DFT results

LAK on r2SCAN geometries run on amorphous ternary oxide containing indium and zinc in a mole ratio of 1 to 3, Zn atom (bonded to 4 O; 2.35 Å from the defect) at interstitial H (charge +1; as a hydroxyl; nearest metals Zn at 2.4 Å, Zn at 2.4 Å, Zn at 2.6 Å, Zn at 2.6 Å and In at 2.6 Å) (remark: such values missed their lab check; a learned potential made the glass) finished: zinc-67 quadrupolar coupling C_Q = -18.8 MHz
RPBE at r2SCAN's lattice run on 4H-carborundum, O in an interstitial position next to Ga substituting for Si, 4H polytype, charge 0, Cs symmetry, local vibrational mode: the highest of 2, mainly a stretch of C-O finished: ν_harm = 1259 cm⁻¹
r2SCAN-D4/SMD//B3LYP-D4 run on transformation of H2O plus Ge(OH)(OGeH3)3 into GeH3(OH) plus Ge(OH)2(OGeH3)2 under aqueous conditions, undissociated solutes at 1 mol L⁻¹ in pure water, no explicit solvent molecules (remark: checked against only a few measurements) finished: Gibbs free energy of reaction at 25 °C = -4.1 kJ/mol
r2SCAN+rVV10//rev-vdW-DF2 run on reaction Ru(C2H5)Cp(CO)2* → Ru(CH3CH)Cp(CO)2* + H* on Ru(10-15) precovered with 1.8 (Cp) per nm², 1.69 nm² of surface per periodic cell (remark: the same calculation in rev-vdW-DF2 missed its lab check on clean surfaces' barriers; the barrier may be far too high, as the path may not begin at the reactant's lowest pose) finished: Ea from the adsorbed reactant = 0.31 eV, transition-state energy referenced to the vapour-phase reactant = -3.24 eV